## Fe2B(001)/Sr4As2O(001) stack
r²SCAN+rVV10 results
remark: this method failed a lab check: work of separation
work of interfacial separation: 1.30 J/m2

## HoTl(100)/In(110) stack
r²SCAN+rVV10 results
work of interfacial separation: 2.28 J/m2
shortest film–substrate distance: 3.16 Å
contact potential difference Φ(HoTl) − Φ(In): -0.601 eV